Simulation summary

Task: estimate the CAM-B3LYP result for tetragonal Cd1 Mg1 S4 Zn2 [I-42m].
Answer: bulk modulus 69 GPa

Q: What does MACE-MPA-0 (machine-learned potential) give for Rh2Cd3In [Fmmm]?
A: The bulk modulus is 74 GPa.

Q: What does EAM (force field) give for tetragonal Au1 Ni1 Pd4 [P4/mmm]?
A: The bulk modulus is 174 GPa.

Q: What does PBEsol give for monoclinic Ca1 In4 Mg1 O8 [Pm]?
A: The bulk modulus is 78 GPa.

Q: What does PET-OMat-S (machine-learned potential) give for tetragonal B1 Ni1 Rh2 Y1 [P4/mmm]?
A: The bulk modulus is 169 GPa.

Task: estimate the PET-OMat-S (machine-learned potential) result for monoclinic Ag2 Co3 Sn1 [C2/m].
Answer: bulk modulus 104 GPa

Q: What does PBEsol give for orthorhombic Au1 La1 S2 [Pmma]?
A: The bulk modulus is 53 GPa.

Q: What does PBEsol give for tetragonal C2 Cs1 Cu1 [P4/mmm]?
A: The bulk modulus is 30 GPa.

Task: estimate the PBEsol result for rhombohedral As1 In2 P1 [R-3m].
Answer: bulk modulus 55 GPa

Q: What does MACE-MPA-0 (machine-learned potential) give for rhombohedral Pd1 Se1 Sr2 [R-3m]?
A: The bulk modulus is 34 GPa.

Q: What does rVV10 give for trigonal Mo1 Se8 Ti1 W2 [P3m1]?
A: The bulk modulus is 48 GPa.

Q: What does PBEsol give for Hf2NbC3 [P-3m1]?
A: The bulk modulus is 273 GPa.

Task: estimate the SevenNet-0 (machine-learned potential) result for TaTiC [P31m].
Answer: bulk modulus 223 GPa

Task: estimate the r²SCAN+rVV10 result for monoclinic Ge2 Pt1 S6 [C2/m].
Answer: bulk modulus 43 GPa

Task: estimate the SevenNet-0 (machine-learned potential) result for NbCoCu4 [F-43m].
Answer: bulk modulus 144 GPa

Task: estimate the PET-MAD-S 1.6 (machine-learned potential) result for MgAu2SiSe4 [Pmn21].
Answer: bulk modulus 22 GPa